Relaxed structures from a DFT study of a free-standing 2.04 nm diameter [100] nanowire of WSi2 (I4/mmm); 78 atoms per repeat

They can include metastable forms, forms that only their symmetry keeps from distorting, and reference structures, such as a clean host or a free molecule. Many lattices were held, and may come from another functional.

A wire (52 Si and 26 W atoms), relaxed in PBEsol:
78
Lattice="3.2138 0 0 0 31 0 0 -15.5 26.8468" pbc="T F F"
Si 1.607 4.983 4.402
Si 1.607 8.254 4.355
Si 1.607 11.544 4.435
W 0 6.638 5.605
W 0 9.864 5.609
W 0 3.504 5.699
W 0 13.018 5.746
Si 1.607 1.91 6.869
Si 1.607 5.04 6.921
Si 1.607 8.243 6.873
Si 1.607 11.454 6.94
Si 1.607 14.578 6.981
Si 0 0.182 8.22
Si 0 3.439 8.197
Si 0 6.65 8.181
Si 0 9.829 8.191
Si 0 13.034 8.242
Si 0 16.384 8.423
W 1.607 1.858 9.475
W 1.607 5.061 9.52
W 1.607 8.224 9.496
W 1.607 11.377 9.529
W 1.607 14.537 9.543
W 1.607 -1.19 9.639
Si 0 0.219 10.842
Si 0 3.46 10.79
Si 0 6.637 10.801
Si 0 9.818 10.811
Si 0 13.004 10.84
Si 0 16.205 10.869
Si 1.607 -1.292 12.104
Si 1.607 1.867 12.107
Si 1.607 5.044 12.123
Si 1.607 8.224 12.124
Si 1.607 11.409 12.129
Si 1.607 14.631 12.107
W 0 0.322 13.423
W 0 3.452 13.423
W 0 6.632 13.423
W 0 9.795 13.423
W 0 12.968 13.423
W 0 16.044 13.423
Si 1.607 -1.292 14.743
Si 1.607 1.867 14.74
Si 1.607 5.044 14.724
Si 1.607 8.224 14.723
Si 1.607 11.409 14.718
Si 1.607 14.631 14.74
Si 0 0.219 16.005
Si 0 6.637 16.046
Si 0 9.818 16.036
Si 0 13.004 16.007
Si 0 16.205 15.978
Si 0 3.46 16.056
W 1.607 -1.19 17.208
W 1.607 5.061 17.327
W 1.607 11.377 17.318
W 1.607 14.537 17.303
W 1.607 1.858 17.372
W 1.607 8.224 17.351
Si 0 16.384 18.423
Si 0 0.182 18.627
Si 0 13.034 18.605
Si 0 3.439 18.65
Si 0 6.65 18.665
Si 0 9.829 18.656
Si 1.607 5.04 19.926
Si 1.607 11.454 19.907
Si 1.607 14.578 19.866
Si 1.607 1.91 19.978
Si 1.607 8.243 19.974
W 0 3.504 21.148
W 0 13.018 21.101
W 0 6.638 21.242
W 0 9.864 21.238
Si 1.607 4.983 22.445
Si 1.607 11.544 22.412
Si 1.607 8.254 22.491

A wire (52 Si and 26 W atoms), relaxed in r2SCAN:
78
Lattice="3.2138 0 0 0 31 0 0 -15.5 26.8468" pbc="T F F"
Si 1.607 4.947 4.423
Si 1.607 8.256 4.373
Si 1.607 11.583 4.456
W 0 6.624 5.607
W 0 9.881 5.611
W 0 3.464 5.712
W 0 13.055 5.755
Si 1.607 1.89 6.898
Si 1.607 5.017 6.926
Si 1.607 8.245 6.872
Si 1.607 11.479 6.945
Si 1.607 14.601 7
Si 0 3.42 8.21
Si 0 6.644 8.181
Si 0 9.84 8.191
Si 0 0.13 8.28
Si 0 13.057 8.252
Si 0 16.441 8.466
W 1.607 1.832 9.486
W 1.607 5.049 9.521
W 1.607 8.226 9.492
W 1.607 11.393 9.531
W 1.607 14.565 9.552
W 1.607 -1.261 9.674
Si 0 3.445 10.792
Si 0 6.635 10.797
Si 0 9.827 10.807
Si 0 13.027 10.842
Si 0 0.167 10.855
Si 0 16.23 10.874
Si 1.607 -1.309 12.148
Si 1.607 1.858 12.109
Si 1.607 5.04 12.125
Si 1.607 8.228 12.125
Si 1.607 11.422 12.131
Si 1.607 14.667 12.116
W 0 0.318 13.423
W 0 3.446 13.423
W 0 6.633 13.423
W 0 9.802 13.423
W 0 12.985 13.423
W 0 16.084 13.423
Si 1.607 -1.309 14.699
Si 1.607 1.858 14.738
Si 1.607 5.04 14.722
Si 1.607 8.228 14.722
Si 1.607 11.422 14.716
Si 1.607 14.667 14.731
Si 0 0.167 15.992
Si 0 9.827 16.04
Si 0 13.027 16.005
Si 0 16.23 15.972
Si 0 3.445 16.055
Si 0 6.635 16.05
W 1.607 -1.261 17.173
W 1.607 5.049 17.325
W 1.607 11.393 17.316
W 1.607 14.565 17.295
W 1.607 1.832 17.361
W 1.607 8.226 17.354
Si 0 16.441 18.381
Si 0 0.13 18.567
Si 0 3.42 18.637
Si 0 13.057 18.595
Si 0 6.644 18.666
Si 0 9.84 18.655
Si 1.607 14.601 19.847
Si 1.607 1.89 19.949
Si 1.607 5.017 19.921
Si 1.607 11.479 19.901
Si 1.607 8.245 19.974
W 0 3.464 21.134
W 0 13.055 21.092
W 0 6.623 21.24
W 0 9.881 21.236
Si 1.607 4.947 22.424
Si 1.607 11.582 22.391
Si 1.607 8.256 22.474

A wire (52 Si and 26 W atoms, net moment 2.5 μB), relaxed in r2SCAN:
78
Lattice="3.2138 0 0 0 31 0 0 -15.5 26.8468" pbc="T F F"
Si 1.607 4.949 4.424
Si 1.607 8.255 4.373
Si 1.607 11.582 4.456
W 0 6.622 5.606
W 0 9.88 5.612
W 0 3.466 5.713
W 0 13.054 5.755
Si 1.607 1.892 6.899
Si 1.607 5.017 6.927
Si 1.607 8.245 6.872
Si 1.607 11.479 6.946
Si 1.607 14.599 7
Si 0 3.42 8.21
Si 0 6.644 8.182
Si 0 9.84 8.192
Si 0 0.129 8.28
Si 0 13.057 8.252
Si 0 16.44 8.465
W 1.607 1.83 9.488
W 1.607 5.049 9.522
W 1.607 8.226 9.492
W 1.607 11.394 9.532
W 1.607 14.566 9.55
W 1.607 -1.261 9.672
Si 0 3.445 10.792
Si 0 6.635 10.797
Si 0 9.827 10.807
Si 0 13.026 10.841
Si 0 0.173 10.856
Si 0 16.229 10.871
Si 1.607 -1.309 12.144
Si 1.607 1.86 12.109
Si 1.607 5.039 12.125
Si 1.607 8.228 12.124
Si 1.607 11.423 12.13
Si 1.607 14.667 12.107
W 0 0.316 13.423
W 0 3.447 13.423
W 0 6.634 13.423
W 0 9.804 13.423
W 0 12.99 13.423
W 0 16.079 13.423
Si 1.607 -1.309 14.702
Si 1.607 1.86 14.737
Si 1.607 5.039 14.722
Si 1.607 8.228 14.722
Si 1.607 11.423 14.717
Si 1.607 14.667 14.74
Si 0 0.173 15.99
Si 0 6.635 16.05
Si 0 9.827 16.04
Si 0 13.026 16.006
Si 0 16.229 15.976
Si 0 3.445 16.055
W 1.607 -1.261 17.175
W 1.607 5.049 17.325
W 1.607 11.394 17.315
W 1.607 14.566 17.297
W 1.607 1.83 17.359
W 1.607 8.226 17.355
Si 0 16.44 18.382
Si 0 0.129 18.567
Si 0 3.42 18.637
Si 0 13.057 18.595
Si 0 6.644 18.665
Si 0 9.84 18.655
Si 1.607 14.599 19.847
Si 1.607 1.891 19.948
Si 1.607 5.017 19.919
Si 1.607 11.479 19.901
Si 1.607 8.245 19.974
W 0 3.466 21.134
W 0 13.054 21.091
W 0 6.622 21.241
W 0 9.88 21.235
Si 1.607 4.948 22.423
Si 1.607 11.582 22.391
Si 1.607 8.255 22.474
